Within DFT (r2SCAN), MgZr2C (space group R3m) (on the lattice of MgTi2C) is found to have a mean distance to the nearest neighbour of 2.403 Å and a mean distance from the Zr site to its 3 nearest neighbours of 2.196 Å.
Within DFT (r2SCAN), Hf3ZrC4 (space group #47) (at the lattice parameters of Hf3TaC4) is found to have a mean distance to the nearest neighbour of 2.287 Å and a mean distance from the Zr site to its 6 nearest neighbours of 2.302 Å.
Al3InS6 (space group #8) (under biaxial strain of +3% in the (001) plane, other dimensions fixed) was studied in DFT (r2SCAN), where its mean distance to the nearest neighbour equals 2.270 Å, its shortest distance from Al to its first shell of neighbours equals 2.209 Å and its longest distance from Al to its first shell of neighbours equals 2.351 Å.
Within rVV10, TaN2F4 (space group #2) (ε = +3% along [001], all other strain components zero) is found to have a mean distance to the nearest neighbour of 1.726 Å, a shortest distance from N to its first shell of neighbours of 1.104 Å and a longest distance from N to its first shell of neighbours of 1.104 Å.
Within DFT (r2SCAN), Sn7C (space group Pmm2) (+1.5% uniaxial strain along [001], other dimensions held) is found to have a mean distance to the nearest neighbour of 2.540 Å, a shortest distance from C to its first shell of neighbours of 2.240 Å and a longest distance from C to its first shell of neighbours of 2.437 Å.
Within DFT-PBEsol, La2CuSi (space group #25) (at the lattice parameters of La2CuAl) is found to have a mean distance to the nearest neighbour of 2.978 Å and a mean distance from the Si site to its 12 nearest neighbours of 3.212 Å.
Within DFT (r2SCAN), MoRh5 (space group #189) (at the lattice parameters of MoPd5) is found to have a mean distance to the nearest neighbour of 2.743 Å and a mean distance from the Rh site to its 12 nearest neighbours of 2.758 Å.
CuHg2ScSe4 (space group #82) (at the lattice parameters of CuHg2AlSe4) was studied in DFT (r2SCAN), where its mean distance to the nearest neighbour equals 2.454 Å and its mean distance from the Sc site to its 4 nearest neighbours equals 2.544 Å.
Within DFT (r2SCAN), Cu2GeS2Se (space group #44) (at the lattice parameters of Cu2SiS2Se) is found to have a mean distance to the nearest neighbour of 2.249 Å and a mean distance from the Ge site to its 4 nearest neighbours of 2.316 Å.
Within DFT (r2SCAN), Ta2WNb (space group #216) (at the lattice parameters of Ta2WMo) is found to have a mean distance to the nearest neighbour of 2.792 Å and a mean distance from the Nb site to its 8 nearest neighbours of 2.792 Å.
SrIr2O6 (space group P-31m) (+5.4% shear strain between [11-20] and [1-100]) was studied in DFT-PBEsol, where its mean distance to the nearest neighbour equals 2.004 Å, its shortest distance from Ir to its first shell of neighbours equals 1.939 Å and its longest distance from Ir to its first shell of neighbours equals 1.961 Å.
Er2BiO2 (space group #139) (at the lattice parameters of La2BiO2) was studied in DFT-PBEsol, where its mean distance to the nearest neighbour equals 2.560 Å and its mean distance from the Er site to its 4 nearest neighbours equals 2.248 Å.
W2OF8 (space group #12) (under biaxial strain of +3.6% in the (001) plane, other dimensions fixed) was studied in r2SCAN+rVV10, where its mean distance to the nearest neighbour equals 1.883 Å and its longest distance from F to its first shell of neighbours equals 2.090 Å.
rhombohedral diantimony tritelluride (space group #166) ([1-100], [11-20] shear strain component = +1.2%) was studied in r2SCAN+D3(BJ), where its mean distance to the nearest neighbour equals 3.024 Å, its shortest distance from Sb to its first shell of neighbours equals 2.990 Å and its longest distance from Sb to its first shell of neighbours equals 3.166 Å.
Within DFT (r2SCAN), SrPd (space group R-3m) (on the lattice of SrCu) is found to have a mean distance to the nearest neighbour of 2.834 Å and a mean distance from the Pd site to its 3 nearest neighbours of 2.476 Å.
Ba2Pt (space group #166) was studied in DFT (r2SCAN) (remark: doubtful: two programs disagree under PBEsol), where its mean distance to the nearest neighbour equals 3.134 Å.
ZrPbO4 (space group I-4m2) (on the lattice of ZrSnO4) was studied in DFT (r2SCAN), where its mean distance to the nearest neighbour equals 2.055 Å and its mean distance from the Pb site to its 6 nearest neighbours equals 2.110 Å.
Within DFT (r2SCAN), AgScSe2 (space group #122) (at the lattice parameters of AgInSe2) is found to have a mean distance to the nearest neighbour of 2.606 Å and a mean distance from the Sc site to its 4 nearest neighbours of 2.578 Å.
Within r2SCAN+rVV10, SnCdS2 (space group Pm) (on the lattice of SnGeS2) is found to have a mean distance to the nearest neighbour of 2.541 Å.
Mg2CdZnTe4 (space group #8) (ε = +1.5% along [010], all other strain components zero) was studied in DFT (r2SCAN), where its mean distance to the nearest neighbour equals 2.744 Å, its shortest distance from Te to its first shell of neighbours equals 2.680 Å and its longest distance from Te to its first shell of neighbours equals 2.849 Å.
Within DFT (r2SCAN), Ba3As2P4N8O6 (space group #2) (ε = +2.4% along [001], all other strain components zero) is found to have a mean distance to the nearest neighbour of 1.758 Å, a shortest distance from Ba to its first shell of neighbours of 2.739 Å and a longest distance from Ba to its first shell of neighbours of 3.244 Å.
Cu2TeBr6 (space group #148) (-1.2% strain applied along the [1-100] axis) was studied in HSE06+D3, where its mean distance to the nearest neighbour equals 2.411 Å, its shortest distance from Te to its first shell of neighbours equals 2.719 Å and its longest distance from Te to its first shell of neighbours equals 2.726 Å.
FeCd2Ag (space group #123) (under biaxial strain of +3% in the (001) plane, other dimensions fixed) was studied in DFT-PBEsol, where its mean distance to the nearest neighbour equals 2.854 Å, its shortest distance from Ag to its first shell of neighbours equals 2.953 Å and its longest distance from Ag to its first shell of neighbours equals 2.996 Å.
Y4RuZn3 (space group #123) (at the lattice parameters of Y4RuCu3) was studied in DFT (r2SCAN), where its mean distance to the nearest neighbour equals 2.965 Å and its mean distance from the Zn site to its 8 nearest neighbours equals 3.009 Å.